DFT results

## Zr3CoAl3Sn2 (P-62m)
r2SCAN+rVV10 results
near-Fermi-level density of states (DOS, window half-width ≈ 0.2 eV): 0.358 states/eV per atom
spin polarization P close to the Fermi level: -13.70 %
maximum atom-resolved spin moment: 1.085 μB

## Si3C (P-6m2)
DFT (r2SCAN) results
remark: doubtful
near-Fermi-level density of states (DOS, window half-width ≈ 0.2 eV): 0.108 states/eV per atom